First-principles data

According to DFT (LDA), Ti₄MoBi in C2/m has a DOS within ~0.2 eV of EF of 0.729 states/eV per atom. At the DFT-HSE06 level, the point defect Zr_{Ti} in TiPtPd in Pnma (1 out of 8) shows an energy of substitution of -0.29 eV. According to DFT-r2SCAN, Ba2RuInO6 in Fm-3m (remark: not the ground state) has a lattice parameter a of 8.216 angstrom. At the DFT-PBEsol level, Zn substituting for In (site 5 of 5) in In5Al2N3As4 in R3m (1 in 15) shows an energy of substitution of -0.43 eV. At the DFT-HSE06 level, La₂AlInSe₄ in Pm shows an alloy formation enthalpy from the Pmc21 parent compounds LaInSe₂ and LaAlSe₂ of 8.189 meV per atom. According to DFT-HSE06, the point defect Cd_{Ga} in Mo₂GaC MAX phase in P6₃/mmc (1 out of 8) has a DOS within ~0.4 eV of EF of 0.422 states/eV per atom. At the DFT-HSE06 level, an AuInBi(112̄0) slab in P6₃mc (slab thickness = 9.0 Å) (remark: doubtful: it includes the strain energy of another functional's geometry) shows a specific surface energy of 0.29 J/m2. At the DFT-HSE06 level, the neutral point defect V_{S} (site 2 of 6) in Mg₃Cd₂HgS₆ in Cm (36-atom simulation cell) shows a theoretical widest band gap in the vicinity of the Fermi level of 3.004 eV and a theoretical gap between the highest occupied and lowest unoccupied levels of 3.004 eV.